DFT results

formula; symmetry; theory; remark; result
Ca2MgNi3As4; P-4m2; r²SCAN; -; atomic volume 17.4 Å³ per atom
SrMg2Ag9; R-3m; r²SCAN; -; "average Bader charge of Sr 1.42 e; average Bader charge of Mg 1.42 e; average Bader charge of Ag -0.47 e"
trigonal Y₃AgGa₂; P3̄m1; r²SCAN; -; "average QTAIM atomic volume of Y 17.2 Å³; average QTAIM atomic volume of Ag 28.4 Å³; average QTAIM atomic volume of Ga 29.7 Å³"
orthorhombic YHf₂N₃; Immm; r²SCAN; metallic, and in good metals electrons carry most of the heat; "bulk-to-shear modulus ratio 1.43; longitudinal acoustic velocity 6.55 km/s; transverse sound velocity 3.94 km/s; Debye-averaged speed of sound 4.35 km/s; Θ_D 560 K; κ_ph,min 1.5 W m⁻¹ K⁻¹"
tetragonal ScZr₂In; I4/mmm; r²SCAN; -; E_form -0.30 eV atom⁻¹
Ca3Fe4V6O24; P-1; r2SCAN+U; -; atomic volume 13.4 Å³ per atom
Ti6CrBi2; P-62m; r²SCAN; With all its spins parallel, the crystal lies 56 meV per spin above this order in r2SCAN, which is far more than in the model. So its spins don't follow the model, and none of these values can be relied on; mean atomic spin moment of chromium including its induced spin density 1.34 Bohr magnetons
trigonal LaRhSbO₆; P312; r²SCAN; -; "ab-plane effective electron mass 6.5 m₀; electron effective mass along [001] 9.5 m₀"